crystal	symmetry	functional	remark	heat of formation [eV atom⁻¹]
Ge2SbAlSe5	P3m1	PET-OMat-S (machine-learned potential)	doubtful: it includes the strain energy of another functional's geometry	-0.36